DFT results

According to LDA on r2SCAN+rVV10 geometries, a shorted capacitor of polar (Pca21) ZrO2 (001) between W(110) electrodes (8 cation planes thick, bcc W strained to fit the film, abrupt single-domain model, polarization counted from cubic fluorite, with 1/2 O added and 1/2 H added for each outermost cation at its top interface, polarized away from the top interface) (remark: not checked against measurements) has an out-of-plane E-field in the film (negative if depolarizing) of 2.4 MV/cm.

According to HSE06 on r2SCAN geometries, Na_i at the Te-core interstitial-type Frank partial in cadmium telluride (CdTe) [F-43m] ((111) stacking fault bounded by a 1/3⟨111⟩ partial running along ⟨110⟩, minimum-energy core found, linear defect density 1 per 18.5 Å) (remark: not checked against measurements; includes the potential of a charged line, which depends on the cell) has a +1/-1 charge-state transition energy at the dislocation core, referenced to the bulk valence band edge of 1.00 eV.

At the r²SCAN level, NbP [I41md] (NbAs-type structure, in shear on (001) along [110], other stresses relaxed) shows a shear-induced dilatation at 1.4% shear strain of 0.0 %, a shear-induced dilatation at 3.5% shear strain of 0.0 %, a shear-induced dilatation at 7% shear strain of 0.2 %, a shear-induced dilatation at 10.5% shear strain of 0.4 %, a shear-induced dilatation at 14% shear strain of 0.7 % and a shear-induced dilatation at 17.5% shear strain of 1.0 %.

At the RPBE//r2SCAN+rVV10 level, a neutral Bi atom on P's site in H-covered GaP(001)-2×2 (one H on each dimer, 1.18 nm² cell) (remark: r2SCAN+rVV10 missed its lab check; includes a rearrangement of the surface) shows a segregation energy from the ninth atomic layer to the top atomic layer (a covered site) (negative if favourable) of -0.51 eV.

According to rev-vdW-DF2, the reaction AlH(CH3)2* → AlH(CH3)* + CH3* on Al-terminated γ-TiAl(110) precovered with 17.5 Al per nm² (simulation cell of 1.37 nm² in the surface plane) (remark: this method puts whole depositions too far uphill; an adsorbed state may be short-lived) has a ΔE of reaction with adsorbates at infinite separation of 0.09 eV.

At the HSE level, an Ir_Ti center in tetragonal strontium titanate (charge 0, spin 1/2, about C1 symmetry, nucleus: O with 1 Ir at 1.96 Å, 1 Ti at 1.99 Å and 2 Sr at 2.67 Å, 1.96 Å from the atom with the most spin) (remark: some of the distortion may be the host's own) shows a local p-channel spin population (PAW-sphere projection) of 0.062 electrons.

At the GGA-PBEsol level, tetragonal MoSi2(110) ∥ wurtzite AlN(000-1) (N-terminated) coincidence interface with Sb on an Si site (areal solute density 1/0.71 nm⁻², commensurate 4:9 surface cells, θ = 0.1°, ε(AlN) = -2.8%, -3.1%) (remark: not checked against measurements; an idealized interface, with no sites tried inside the AlN) shows a lowest segregation energy, referenced to a substitutional site in bulk MoSi2 (negative values favour segregation) of -1.09 eV.

According to rev-vdW-DF2, the reaction Al(C2H5)(hfac)* → Al(C2H5)* + hfac* on Al/Cu-terminated θ-CuAl2(101) (hfac: hexafluoroacetylacetonate) (remark: this method puts whole depositions too far uphill; the surface itself rearranges) has a ΔE of reaction with adsorbates at infinite separation of 0.92 eV.

According to HSE, H interstitial near the amorphous HfO2/amorphous Al2O3 interface (d = 1.9 Å from interface 1 into a-Al2O3, bonding: 1 O (q = +1), 2 Al (q = -1)) (remark: one site in one model; the H stays a proton, with its electrons on the stack's own atoms; not converged with the cell's size; this method missed its lab check) has an effective correlation energy U (negative for negative-U behavior), charge state 0 of -3.04 eV.

At the B3LYP-D4/C-PCM with no outer waters level, [Al(C10H13N2O8)(H2O)] dissolved in water (octahedral, singlet, ligand bound by 2 amine N and 3 carboxyl O, protonated at carboxyl O; ligand, in any protonation state: ethylenediaminetetraacetate) shows a d(O–H) of the most positively charged hydrogen of 0.972 angstrom, a vibrational ZPE of 734.6 kJ mol⁻¹ and an aluminum coordination number (CN) of 6.

According to r²SCAN, a Zn atom (bonded to 4 O; 3.79 Å from the defect) at an O vacancy (charge +2; the missing O was bonded to 2 In and 2 Zn; nearest metals Zn at 2.3 Å, In at 2.3 Å, In at 2.4 Å, Zn at 2.9 Å and Zn at 3.2 Å) in amorphous 1:1:2 indium-gallium-zinc oxide (remark: such values missed their lab check; a learned potential made the glass; includes a lasting rearrangement of the glass) has a zinc-67 quadrupolar coupling C_Q of -27.0 MHz and an EFG asymmetry parameter η of 0.86.

According to rev-vdW-DF2, MoO2F2* → MoOF2* + O* on Mo(110) precovered with 14.3 Zn/nm² (simulation cell of 1.12 nm² in the surface plane) (remark: this method missed its lab check on clean surfaces' barriers; the barrier may be too high, as the path starts above the reactants' lowest state) has an activation energy from the adsorbed reactant of 1.49 eV and an ETS − E(gas-phase reactant) of 0.37 eV.

According to r²SCAN, an In atom (bonded to 5 O; 3.78 Å from the defect) at an O vacancy holding two H (charge +2; as one H on metal and a hydroxyl; the missing O was bonded to 1 In and 2 Ga; nearest metals Ga at 1.9 Å, In at 1.9 Å, Ga at 3.1 Å, Ga at 3.2 Å and Ga at 3.6 Å) in amorphous In-Ga-Zn oxide (In:Ga:Zn = 2:3:1) (remark: such values missed their lab check, which had only other elements; a learned potential made the glass; includes a lasting rearrangement of the glass) has a ¹¹⁵In NQCC (C_Q) of 204 MHz and an EFG asymmetry parameter η of 0.51.

According to HSE, Cl migration by the vacancy mechanism in alpha-quartz GeO2 [P3121] (path: the lowest for long-range travel along one line, on O's site, paired with a vacancy of O, charge +3) (remark: the pair may not be bound; not checked against measurements) has a migration barrier Em of 2.53 eV.

At the PBEsol ΔSCF on r2SCAN+rVV10 geometries level, an O atom (in C10H10LaO3; bonded to O and C; one of 2 alike) of the adsorbed product of the step O-La(C5H5)2* + O3 → O-La(C5H5)(C5H5O3)* (earlier: LaCp3 binds at O-H and loses Cp as CpH) on α-cristobalite SiO2(101) with 4.9 single silanols per nm² (coverage 0.61 per nm²) (remark: not checked against measurements; the product may have lower forms; less sure, as electrons probably drifted into a level that the hole pulls down) shows a ΔBE(O 1s) vs. O bonded to O in O3(g) of -3.23 eV.

According to r²SCAN, an H on metal at an O vacancy holding one H (charge -1; with two electrons trapped on metals) in low-density a-InGaZnO4 model with ρ = 5.24 g·cm⁻³ (remark: such values missed their lab check, which had only other elements; a learned potential made the glass; some sites may ionize in a larger cell; some sites include a lasting rearrangement of the glass; most sites are probably less stable than at charge +1) has a ²H C_Q magnitude (mean of 30 sites) of 0.067 MHz, a lowest absolute value of C_Q(²H) across 30 sites of 0.040 MHz, a highest absolute value of C_Q(²H) across 30 sites of 0.094 MHz, a 1σ dispersion in the magnitude of C_Q (e²qQ/h) for ²H over 30 sites of 0.015 MHz and a mean magnitude of the nuclear quadrupole coupling constant C_Q of ²H over the 10 sites bonded to 1 Ga and 1 Zn of 0.070 MHz.